First-principles data

HfZrO4 (P-1), Ce on Hf's site, an ordered alloy | HSE (remark: less sure for a partly filled d or f shell; the host's gap may be too narrow; not checked against measurements) | (0/-) thermodynamic transition level above the valence band edge: 3.58 eV | (0/-) thermodynamic transition level below the conduction band edge: 1.87 eV
interstitial Ni atom in a-SiOₓ (x = 1.75), average of the lowest-energy sites of the cells | PBEsol on r2SCAN geometries (remark: not checked against measurements; the glass is a bond-switching model) | (+/0) thermodynamic transition level above the valence band edge: 0.73 eV | (0/-) thermodynamic transition level above the valence band edge: 3.53 eV
vacancy–substitutional complex V_Se–Fe_Mo in a freestanding 2H-MoSe₂ sheet | dielectric-dependent range-separated hybrid r2SCAN (remark: such values missed their lab check) | (-/2-) thermodynamic transition level above the valence band edge: 2.29 eV | (-/2-) thermodynamic transition level below the conduction band edge: 0.15 eV | (-1/-2) charge transition level relative to the vacuum level: -3.70 eV
an extra Mo atom in amorphous Ta3N5, mean over cells' lowest sites | r2SCAN+rVV10 on r2SCAN geometries (remark: not checked against measurements; a learned potential made the glass) | (6+/5+) thermodynamic transition level above the valence band edge: 1.09 eV | (5+/4+) thermodynamic transition level above the valence band edge: 1.09 eV | (4+/2+) thermodynamic transition level above the valence band edge: 1.21 eV
C-type lanthanum oxide, B(O) | G0W0@r2SCAN + r2SCAN relaxation energies (remark: r2SCAN misplaces the host's 4f levels; the host's gap may be too narrow; not converged with the cell's size; not checked against measurements) | (0/-) thermodynamic transition level above the valence band edge: 4.40 eV
interstitial Ni in amorphous GeSe, average of the lowest-energy sites of the cells | HSE06 on r2SCAN geometries (remark: not checked against measurements; a learned potential made the glass) | (0/-) thermodynamic transition level above the valence band edge: 0.95 eV
silicon carbodiimide nitride (Aea2), Y(C) | DD-RSH-CAM (remark: this method missed its lab check) | (3+/+) thermodynamic transition level above the valence band edge: 2.30 eV | (3+/+) thermodynamic transition level below the conduction band edge: 5.15 eV | (+/0) thermodynamic transition level above the valence band edge: 2.99 eV | (+/0) thermodynamic transition level below the conduction band edge: 4.47 eV | (0/-) thermodynamic transition level above the valence band edge: 3.72 eV | (0/-) thermodynamic transition level below the conduction band edge: 3.74 eV
zincblende indium antimonide (F4̄3m), Nb(In) | r2SCAN+rVV10 with HSE06 band edges (remark: an unsure finite-size correction; spin-orbit coupling matters here, and is left out; less sure for a partly filled d or f shell; a lower state may be missing; a charge may not be stable; this method missed its lab check) | (+/0) thermodynamic transition level above the valence band edge: 0.03 eV | (+/0) thermodynamic transition level below the conduction band edge: 0.33 eV
ZrO2 (P42/nmc), Co on Zr's site | G0W0@r2SCAN + r2SCAN relaxation energies (remark: less sure for a partly filled d or f shell; a charge may not be stable; a lower state may be missing; an unsure finite-size correction; the host's gap may be too narrow; not converged with the cell's size; not checked against measurements) | (4-/5-) thermodynamic transition level above the valence band edge: 5.66 eV
wurtzite gallium nitride, Mn(Ga)–Sn(Ga) pair, most stable configuration of each charge state | HSE (remark: the pair may not be bound; not checked against measurements) | (2+/+) thermodynamic transition level above the valence band edge: 0.46 eV | pressure coefficient of ε(+2/+1) − E_V: 5 meV/GPa | pressure coefficient of the energy separation from the (+2/+1) level up to the CBM: 33 meV/GPa
inverse spinel zinc orthostannate (P4₁22), Pt(Sn) | DD-RSH-CAM (remark: spin-orbit coupling matters here, and is left out; less sure for a partly filled d or f shell; the carriers may be the host's own; a charge may not be stable; the host's gap may be too wide) | (+/0) thermodynamic transition level above the valence band edge: 1.59 eV | (+/0) thermodynamic transition level below the conduction band edge: 3.19 eV
hafnium silicate (I4₁/amd), Si(Hf)–V(O) pair, most stable configuration of each charge state | HSE (remark: not checked against measurements) | (0/-) thermodynamic transition level above the valence band edge: 4.83 eV | pressure coefficient of ε(0/-1) − E_V: 50 meV/GPa | pressure coefficient of the energy separation from the (0/-1) level up to the CBM: -25 meV/GPa
α-germanium selenide, Sb(Se) | DD-RSH-CAM (remark: may be too deep; this method missed its lab check) | (0/-) thermodynamic transition level above the valence band edge: 0.33 eV
cubic yttrium oxide, Al(Y), on Y bonded to 6 O at 2.28 Å on average, magnetization 2 μB per cell at charge +2 and 1 μB per cell at charge +1 | HISS (remark: this method missed its lab check) | (2+/+) thermodynamic transition level above the valence band edge: 1.16 eV | (2+/+) thermodynamic transition level below the conduction band edge: 5.26 eV
InAlP₂ (P4̄m2), Zr(Al) | HSE (remark: less sure for a partly filled d or f shell; this method missed its lab check) | (+/0) thermodynamic transition level above the valence band edge: 1.47 eV | (+/0) thermodynamic transition level below the conduction band edge: 0.80 eV | (0/-) thermodynamic transition level above the valence band edge: 2.13 eV | (0/-) thermodynamic transition level below the conduction band edge: 0.14 eV
4H-silicon carbide, Cl(C)–Hᵢ pair, at the k site of the C sublattice, magnetization 1 μB (charge state +1) and 0 μB (charge state 0), metastable geometry in charge state 0 | r²SCAN (remark: depends on the cell's size; this method missed its lab check) | (+/0) thermodynamic transition level above the valence band edge: 2.28 eV | (+/0) thermodynamic transition level below the conduction band edge: 0.33 eV
As on W's site in free-standing monolayer 2H-WSe2 | rev-vdW-DF2 (remark: such values missed their lab check) | (+/0) thermodynamic transition level above the valence band edge: -0.03 eV | (+/0) thermodynamic transition level below the conduction band edge: 1.63 eV | (+1/0) charge transition level relative to the vacuum level: -5.34 eV | (0/-) thermodynamic transition level above the valence band edge: 0.82 eV | (0/-) thermodynamic transition level below the conduction band edge: 0.78 eV | (0/-1) charge transition level relative to the vacuum level: -4.50 eV
wurtzite aluminum nitride, Be(Al)–S(N) pair, most stable configuration of each charge state | DD-r2SCAN (remark: not checked against measurements) | (+/0) thermodynamic transition level above the valence band edge: 0.83 eV | pressure coefficient of ε(+1/0) − E_V: -19 meV/GPa | pressure coefficient of the energy separation from the (+1/0) level up to the CBM: 62 meV/GPa
an extra Y atom in porous organosilicate glass (SiCOH) with two methyl groups to three Si, mean over cells' lowest sites | HSE06 on r2SCAN geometries (remark: not checked against measurements; the glass is a bond-switching model) | (2+/+) thermodynamic transition level above the valence band edge: 1.73 eV | (+/0) thermodynamic transition level above the valence band edge: 5.57 eV
θ-alumina (C2/m), Hf(Al)–Mg(Al) pair, most stable configuration of each charge state | HSEsol (remark: its two charges lie on unlike sites or axes; not checked against measurements) | (0/-) thermodynamic transition level above the valence band edge: 6.18 eV | pressure coefficient of ε(0/-1) − E_V: 8 meV/GPa | pressure coefficient of the energy separation from the (0/-1) level up to the CBM: 37 meV/GPa
α-molybdenum trioxide (Pnma), Wᵢ | DD-RSH-CAM (remark: a lower state may be missing; spin-orbit coupling matters here, and is left out; less sure for a partly filled d or f shell; an unsure finite-size correction; a charge may not be stable; this method missed its lab check) | (6+/5+) thermodynamic transition level above the valence band edge: 2.04 eV | (6+/5+) thermodynamic transition level below the conduction band edge: 2.61 eV
rutile germanium dioxide (P4₂/mnm), Cuᵢ | G0W0@r2SCAN + r2SCAN relaxation energies (remark: a lower state may be missing; less sure for a partly filled d or f shell; the host's gap may be too narrow; not converged with the cell's size; not checked against measurements) | (2+/+) thermodynamic transition level above the valence band edge: 2.84 eV
antimonselite (antimony selenide), Sn(Se), Wyckoff position 4c, coordinated by 3 Sb at an average distance of 2.87 Å | G0W0@r2SCAN + r2SCAN+rVV10 relaxation energies (remark: not converged with the cell's size; not checked against measurements) | (4+/2+) thermodynamic transition level above the valence band edge: 0.54 eV
MgZnO₂ (Pmc2₁), Na(Mg), chemically ordered alloy | r2SCAN with HSE06 band edges + a polaron self-interaction correction (remark: the host's gap may be too narrow; this method missed its lab check) | (0/-) thermodynamic transition level above the valence band edge: 1.18 eV | (0/-) thermodynamic transition level below the conduction band edge: 2.69 eV
zincblende gallium arsenide (F4̄3m), Fe(Ga), most stable configuration of each charge state | DD-r2SCAN | (0/-) thermodynamic transition level above the valence band edge: 0.57 eV | pressure coefficient of ε(0/-1) − E_V: 1 meV/GPa | pressure coefficient of the energy separation from the (0/-1) level up to the CBM: 112 meV/GPa; vs measured: GaAs (F-43m): defect level above the valence band = 0.52 eV (for Fe, deep acceptor, Ga site)
rhombohedral yttrium oxyfluoride, Br(O) | DD-RSH-CAM (remark: the carriers may be the host's own; a charge may not be stable; the host's gap may be too wide; this method missed its lab check) | (0/-) thermodynamic transition level above the valence band edge: 7.23 eV | (0/-) thermodynamic transition level below the conduction band edge: 1.29 eV
wurtzite zinc oxide, In(Zn)–V(Zn) pair, μ_tot(q = 0) = 1 μB, μ_tot(q = -1) = 0 μB | HISS (remark: this method missed its lab check) | (0/-) thermodynamic transition level above the valence band edge: 1.34 eV | (0/-) thermodynamic transition level below the conduction band edge: 2.12 eV
alpha-quartz SiO2 (P3221), B on Si's site next to interstitial Li, in its lowest form at each charge | DD-r2SCAN (remark: not checked against measurements) | (+/0) thermodynamic transition level above the valence band edge: 2.54 eV | pressure coefficient of ε(+1/0) − E_V: -60 meV/GPa | pressure coefficient of the energy separation from the (+1/0) level up to the CBM: 189 meV/GPa
self-trapped holes (a peroxide at charge +2) in amorphous Ga-Zn oxide (Ga:Zn = 1:5), avg. of sites at the VB top | r²SCAN (remark: a learned potential made the glass; not checked against measurements, and a related check on crystals missed) | (2+/0) thermodynamic transition level above the valence band edge: -0.23 eV
β-Ga2O3 (C2/m), In on Ga's site next to interstitial O, in its lowest form at each charge | r²SCAN (remark: the pair may not be bound; not checked against measurements) | (+/0) thermodynamic transition level above the valence band edge: 0.60 eV | pressure coefficient of ε(+1/0) − E_V: -3 meV/GPa | pressure coefficient of the energy separation from the (+1/0) level up to the CBM: 48 meV/GPa
one N atom replacing one O atom in amorphous In-Ga-Zn oxide (In:Ga:Zn atomic ratio 2:1:3), substituting an O whose pristine bonds were Ga 1.86 Å, Zn 1.95 Å, Ga 1.95 Å | r²SCAN (remark: a learned potential made the glass; not checked against measurements, and a related check on crystals missed; one site in one model) | (+/-) thermodynamic transition level above the valence band edge: 0.73 eV
B-niobium pentoxide, Br(O), 4e Wyckoff site, 2 Nb neighbours, mean distance 1.93 Å | DD-RSH-CAM (remark: an unsure finite-size correction; this method missed its lab check) | (7+/+) thermodynamic transition level above the valence band edge: 1.84 eV | (7+/+) thermodynamic transition level below the conduction band edge: 2.98 eV